First-principles data

LaAl$_{4}$ (space group Imma, no. 74); r²SCAN; shear modulus 50 GPa; Young's modulus 122 GPa
VRh$_{4}$Cu$_{3}$ (space group C2/m, no. 12); r²SCAN; shear modulus 80 GPa; Young's modulus 213 GPa
Ba$_{2}$Bi$_{2}$O$_{7}$ (space group Imma, no. 74); r²SCAN+rVV10; shear modulus 57 GPa; Young's modulus 147 GPa
high-temperature barium metasilicate; r²SCAN; shear modulus 31 GPa; Young's modulus 80 GPa
BaIr$_{3}$O$_{6}$ (space group Cmcm, no. 63); r²SCAN; shear modulus 46 GPa; Young's modulus 121 GPa
trizinc divanadate (space group P4$_{3}$32, no. 212); r²SCAN+U; shear modulus 48 GPa; Young's modulus 126 GPa
Na3BiTe3 (space group P213); r²SCAN+rVV10; shear modulus 11 GPa; Young's modulus 28 GPa
potassium trithioantimonate(III) (space group P2$_{1}$3, no. 198); r²SCAN+rVV10; shear modulus 11 GPa; Young's modulus 27 GPa
ScCoP (space group Pnma, no. 62); r²SCAN; shear modulus 102 GPa; Young's modulus 252 GPa
BaLa$_{3}$Ga$_{4}$ (space group Pmm2, no. 25); r²SCAN+rVV10; shear modulus 18 GPa; Young's modulus 47 GPa
Ni$_{6}$Pd$_{5}$Ge$_{6}$ (space group Cmm2, no. 35); r²SCAN; shear modulus 50 GPa; Young's modulus 136 GPa
rubidium hexafluorotitanate(IV) (space group P-3m1, no. 164); r²SCAN+U+rVV10; shear modulus 19 GPa; Young's modulus 47 GPa